Computed values

We ran MGGAC on MgCdZn2Te3Se [Cm, no. 8] and found that its mean electron mass is 0.19 m_e.

We ran mBJ on Mg4CdS5 [I-4m2] and found that its mean electron mass is 0.38 m_e.

We ran DFT-PBEsol on HfZr3N4Se2 [Cm, no. 8] and found that its mean electron mass is 0.41 m_e.

When BaCaPtO3 [C2/m, no. 12] is calculated with DFT-PBEsol (remark: doubtful), the mean electron mass is 0.40 m_e.

When K3SbTe4 [I-43m] is calculated with DFT-PBEsol (remark: doubtful: the gap is so narrow that the bands may be inverted), the mean electron mass is 0.37 m_e.

When InAsO3 [R3m, no. 160] is calculated with DFT (r2SCAN), the mean electron mass is 0.48 m_e.

When Cs3K3Br2ClI3 [Cm, no. 8] is calculated with EV93, the mean electron mass is 0.41 m_e.

We ran PBEsol+D3(BJ) on MgSiO3 [Pmma, no. 51] and found that its mean electron mass is 0.40 m_e.

When ScInS2 [R-3m, no. 166] is calculated with DFT (r2SCAN), the mean electron mass is 0.87 m_e.

We ran DFT (r2SCAN) on CaGeF4 [Amm2, no. 38] and found that its mean electron mass is 0.58 m_e.

We ran BLYP on Al3NP2 [P63mc, no. 186] (remark: doubtful: the gap is so narrow that the bands may be inverted) and found that its mean electron mass is 0.17 m_e.

We ran r2SCAN-L on MgCdHgZnTe4 [Pm] and found that its mean electron mass is 0.10 m_e.